First-principles data

compound & space group & case & method & strain normal to the (0001) plane [%] \\
\hline
Co3NiSi8 & R-3m & +3% biaxial strain in the (0001) plane & DFT-PBE & -1.926 \\
BiNiO3 & R3c & +0.8% biaxial strain in the (0001) plane & DFT-PBEsol & -0.863 \\
Fe$_{2}$Ni$_{3}$ & R$\bar{3}$m, no. 166 & (0001) biaxial strain, ε = +1.5% & DFT-PBEsol & -0.855 \\
GeSi4C5 & R3m & -1.5% biaxial strain in the (0001) plane & DFT-PBE & 0.298 \\
TiGeC2 & P63mc & -0.8% biaxial strain in the (0001) plane & DFT (LDA) & 0.446 \\
GaScAl$_{2}$O$_{6}$ & R3, no. 146 & (0001) biaxial strain, ε = -2% & DFT-PBEsol & 1.464 \\
MoSeS & P$\bar{3}$m1, no. 164 & (0001) biaxial strain, ε = +2.4% & PBE+D3(BJ) & -0.870 \\
Ir$_{3}$Co$_{7}$ & P3m1, no. 156 & (0001) biaxial strain, ε = +0.5% & DFT-PBEsol & -0.315 \\